First-principles data

monoclinic gallium oxide, C interstitial (C_i), total magnetic moment 1 μB for q = +3 and 0 μB for q = +2, metastable configuration at q = +3 by DD-r²SCAN (remark: one charge is never the lowest (negative U); such values missed their lab check) → vertical emission energy if radiative (electron capture at charge +3) 1.36 eV
baddeleyite-type HfO2, Tc on Hf's site, net spin 2 μB at charge +1 and 3 μB at charge 0 by r²SCAN (remark: the host also self-traps holes; such energies were too low in their lab check) → vertical emission energy if radiative (hole capture at charge 0) 0.24 eV, vertical photoionization energy (hole release from charge +1) 2.83 eV
wurtzite GaN [P63mc], interstitial Mo, net spin 3 μB at charge +3 and 2 μB at charge +2 by r²SCAN (remark: such energies were too low in their lab check) → vertical emission energy if radiative (electron capture at charge +3) 0.65 eV, vertical photoionization energy (electron release from charge +2) 2.09 eV, vertical emission energy if radiative (hole capture at charge +2) 0.28 eV, vertical photoionization energy (hole release from charge +3) 1.71 eV
4H-silicon carbide, Ta interstitial (Ta_i), net spin moment: 1 μB for charge +4, 0 μB for charge +3 by HSE (remark: the same atoms are lower as another defect; an unsure charge correction; such energies were too low in their lab check) → vertical emission energy if radiative (electron capture at charge +4) 2.39 eV, vertical photoionization energy (hole release from charge +4) 0.75 eV
A-lanthanum oxide, missing La atom (VLa), total magnetic moment 1 μB for q = 0 and 0 μB for q = -1, metastable configuration at q = -1 by r²SCAN (remark: the same atoms are lower as another defect; such energies were too low in their lab check) → vertical emission energy if radiative (electron capture at charge 0) 2.55 eV
beta-silicon nitride, Ir interstitial (Ir_i), net spin moment: 0 μB for charge +3, 1 μB for charge +2 by r²SCAN (remark: such energies were too low in their lab check) → vertical emission energy if radiative (electron capture at charge +3) 3.93 eV, vertical photoionization energy (hole release from charge +3) 1.06 eV
silicon (Si), substitutional Zn paired with the Ni interstitial (Zn_Si–Ni_i), net spin moment: 2 μB for charge 0, 1 μB for charge -1 by HSE (remark: the spin is unsure; such energies were too low in their lab check) → vertical emission energy if radiative (electron capture at charge 0) 0.41 eV, vertical photoionization energy (electron release from charge -1) 0.61 eV, vertical emission energy if radiative (hole capture at charge -1) 0.53 eV, vertical photoionization energy (hole release from charge 0) 0.73 eV
bixbyite indium oxide, missing In atom (VIn), In sublattice position coordinated by 6 O atoms, mean separation 2.19 Å, total spin magnetization 3 μB (charge state +2), 2 μB (charge state +1) by DD-r²SCAN (remark: the same atoms are lower as another defect; the spin is unsure; the host also self-traps holes; such values missed their lab check) → vertical emission energy if radiative (hole capture at charge +1) 0.08 eV, vertical photoionization energy (hole release from charge +2) 2.31 eV
α-alumina [R-3c], Pd substituting for Al (PdAl), net spin moment: 1 μB for charge 0, 2 μB for charge -1 by DD-r²SCAN (remark: such values missed their lab check) → vertical emission energy if radiative (electron capture at charge 0) 4.32 eV, vertical photoionization energy (electron release from charge -1) 7.40 eV, vertical emission energy if radiative (hole capture at charge -1) 2.75 eV, vertical photoionization energy (hole release from charge 0) 5.82 eV
zinc-blende SiGe [F-43m], Se on Si's site, an ordered alloy, net spin 1 μB at charge +1 and 0 μB at charge 0 by DD-r²SCAN (remark: such values missed their lab check) → vertical emission energy if radiative (electron capture at charge +1) 0.33 eV, vertical photoionization energy (electron release from charge 0) 0.38 eV, vertical emission energy if radiative (hole capture at charge 0) 0.72 eV, vertical photoionization energy (hole release from charge +1) 0.77 eV
cubic boron arsenide [F-43m], missing B atom (VB), net spin moment: 3 μB for charge 0, 2 μB for charge -1 by r²SCAN (remark: the spin is unsure; such energies were too low in their lab check) → vertical emission energy if radiative (electron capture at charge 0) 0.88 eV, vertical photoionization energy (electron release from charge -1) 1.06 eV, vertical emission energy if radiative (hole capture at charge -1) 0.32 eV, vertical photoionization energy (hole release from charge 0) 0.50 eV
alpha-quartz silica [P3221], B substituting for Si paired with a missing O atom (BSi–VO), total magnetic moment 0 μB for q = +1 and 1 μB for q = 0, metastable configuration at q = +1 by HISS (remark: such values missed their lab check) → vertical emission energy if radiative (electron capture at charge +1) 1.51 eV, vertical photoionization energy (electron release from charge 0) 6.94 eV, vertical emission energy if radiative (hole capture at charge 0) 2.03 eV, vertical photoionization energy (hole release from charge +1) 7.46 eV
IGZO (InGaZnO4) [P2/m], N substituting for O (NO), with an ordered cation distribution, O site with local environment 2 Ga + 2 Zn, mean neighbour distance 2.03 Å, net spin moment 2 μB when the charge is +1 and 1 μB when it is 0, in a metastable geometry when it is +1 by HISS (remark: one charge is never the lowest (negative U); such values missed their lab check) → vertical emission energy if radiative (electron capture at charge +1) 1.96 eV, vertical photoionization energy (hole release from charge +1) 2.08 eV
zinc selenide (ZnSe), Ni substituting for Zn (NiZn), net spin moment: 2 μB for charge 0, 1 μB for charge -1 by HSE (remark: such energies were too low in their lab check) → vertical emission energy if radiative (electron capture at charge 0) 0.41 eV, vertical photoionization energy (electron release from charge -1) 0.82 eV, vertical emission energy if radiative (hole capture at charge -1) 1.60 eV, vertical photoionization energy (hole release from charge 0) 2.01 eV
wurtzite ZnO [P63mc], K on Zn's site, net spin 1 μB at charge 0 and 0 μB at charge -1 by HSE (remark: such energies were too low in their lab check) → vertical emission energy if radiative (electron capture at charge 0) 1.30 eV, vertical photoionization energy (hole release from charge 0) 1.25 eV
HZO (HfZrO4) [Pc], W substituting for Hf (WHf), net spin moment: 2 μB for charge 0, 3 μB for charge -1 by DD-r²SCAN (remark: the host also self-traps holes; such values missed their lab check) → vertical emission energy if radiative (hole capture at charge -1) 3.64 eV
monoclinic zirconia [P21/c], Os substituting for Zr (OsZr), total magnetic moment 1 μB for q = -3 and 0 μB for q = -4, metastable configuration at q = -3 by r²SCAN (remark: one charge is never the lowest (negative U); the host also self-traps holes; such energies were too low in their lab check) → vertical emission energy if radiative (hole capture at charge -4) 2.52 eV, vertical photoionization energy (hole release from charge -3) 4.11 eV